{"formula": "Sr2Au2Ge", "sg": "C2/m", "xc": "DFT-r2SCAN", "elastic tensor component C11 [GPa]": 79.5, "elastic tensor component C12 [GPa]": 33.4, "elastic tensor component C13 [GPa]": 36.8, "elastic tensor component C22 [GPa]": 97.3, "elastic tensor component C23 [GPa]": 34.1, "elastic tensor component C33 [GPa]": 68.4}
{"formula": "SrFeP2O8", "sg": "P-1", "xc": "r2SCAN+U", "elastic tensor component C11 [GPa]": 88.7, "elastic tensor component C12 [GPa]": 26.5, "elastic tensor component C13 [GPa]": 52.8, "elastic tensor component C22 [GPa]": 72.9, "elastic tensor component C23 [GPa]": 30.2, "elastic tensor component C33 [GPa]": 116}